unsupported 6-cation-layer ZrO2 (101) slab cleaved from the tetragonal P42/nmc phase, indexed on a 3.6 × 3.6 × 5.2 Å cell, with 2 H2O taken up on each face, doped with 1 Ti for Zr per 45 Å² cell, dopants in the second cation layer by LDA on r2SCAN+rVV10 geometries (remark: not checked against measurements) → dopant solution energy (rutile TiO2 consumed, monoclinic ZrO2 formed) -0.262 eV per Ti